Simulation summary

Formula, Symmetry, System, Method, Remark, Result
BaCu9Ge4, I4/mcm, "(101) surface, ending in Ba over Cu2Ge and, on the other side, ending in Cu2Ge over Cu2Ge and Cu", r²SCAN, -, mean specific surface energy 1.23 J m⁻²; average tensile surface stress (τ_11 + τ_22)/2 1.0 N/m
iridium germanide Ir3Ge7, Im-3m, "(100) slab, terminated by Ir (out of IrGe4) over half a plane of Ge, 4 Ge (out of IrGe4) and Ir4Ge4", r²SCAN, -, outward displacement of the outermost Ir atoms relative to the slab centre -0.45 Å
zircon-type ZrSiO4, -, F–vacancy complex (FO–VSi), HSE06, F_O–v_Si(+1) can rearrange into a lower defect; the host may rearrange around F_O–v_Si(+1); F_O–v_Si can rearrange into a lower defect; v_Si(0) can rearrange into a lower defect; the host may rearrange around v_Si(0); v_Si can rearrange into a lower defect, "binding energy E_b (Fermi energy at the valence band edge, positive if bound) 2.00 eV"
Si (elemental silicon), -, "N_{i} diffusion, q = -1", r²SCAN, -, three-dimensional migration energy 0.46 eV